Simulation summary

crystal	space group	theory	E_form [eV per atom]
MgGeZn2SO3	Pmm2	HSE06	-1.37
In₂Si₂TeS₅	Cm, no. 8	rVV10	-0.59
LaCu₂SnGe	I4mm, no. 107	PBEsol	-0.52
CdSnPAs	R3m, no. 160	OFR2	-0.10